A (101) slab of intermetallic TiAl3 (I4/mmm, no. 139) (top layer Al, then Al, Al, Ti, Al, Al, Al and Ti) was studied in r2SCAN, where its WF equals 4.54 eV.
Within r2SCAN, a (0001) slab of intermetallic Mg2NiCu3 (R-3m, no. 166) (top layer a half-occupied layer of Mg, then Ni) is found to have a WF of 3.84 eV.
A (101) slab of Ni4Y3B4C3 (I4/mmm, no. 139) (top layer Y, then Ni, B, C and Y) was studied in r2SCAN, where its WF equals 3.20 eV.
Within r2SCAN, the (111) surface of C15 HfW2 (Fd-3m) (ending in half a plane of W over Hf) is found to have a WF of 3.08 eV.
Within r2SCAN, the (100) surface of AgMn4O8 (I4/m) (ending in O over MnO) is found to have a WF of 6.96 eV.
Within r2SCAN, a (211) slab of lanthanum iron phosphide LaFe4P12 (Im-3, no. 204) (top layer P, then FeP2 (out of Fe2P2) and P) is found to have a WF of 4.70 eV.
Within r2SCAN, the (311) surface of LuNi2O4 (Fd-3m) (ending in 3 O over O) is found to have a WF of 4.72 eV.
A (001) slab of D022 Pd3Ta (I4/mmm, no. 139) (top layer 2 Pd, then TaPd) was studied in r2SCAN, where its WF equals 4.32 eV.
A (10-10) slab of C14 Be2Mo (P6_3/mmc, no. 194) (top layer 2 Be, then Mo2Be) was studied in r2SCAN, where its WF equals 4.60 eV.
Within r2SCAN, a (100) slab of A-site-ordered perovskite Mn4Cu3YO12 (top layer YCu3O4, then 2 O) is found to have a WF of 4.03 eV.
Within r2SCAN, a (10-10) slab of intermetallic BaAg5 (P6/mmm, no. 191) (top layer a half-occupied layer of Ag, then BaAg) is found to have a WF of 3.02 eV.
Within r2SCAN, a (130) slab of yttrium chromium carbide YCr4C4 (I4/m, no. 87) (top layer Cr, then CrC) is found to have a WF of 3.69 eV.